Q: What does LAK on r²SCAN geometries give for an O atom (neighbours Ga at 1.86 Å (which has 4 O), Ga at 1.95 Å (5 O), Ga at 2.15 Å (5 O); 2.62 Å from the defect) at an O vacancy with one H 3.0 Å away (charge 0; as H on metal; the missing O was bonded to 3 Ga; the metals nearest to the vacant site are Ga at 1.2 Å, Ga at 1.8 Å, Ga at 2.5 Å, Ga at 3.1 Å and Ga at 3.2 Å) in Ga$_{2}$O$_{3}$ (amorphous) (remark: a learned potential made the glass; this form is never the stable one in HSE06)?
A: The s contribution to the local spin moment in the PAW sphere is 0.006 electrons and the p-projected spin density integrated over the atomic PAW sphere is 0.073 electrons.